crystal; space group; theory; result
ZrW₂O₈ (zirconium tungsten oxide); P3̄m1; HSE06+D3; highest zone-centre vibration of the computed cell 1072 cm⁻¹
BeCd₃SeTe₃; R3m; BEEF-vdW; mean electron effective mass 0.09 m_e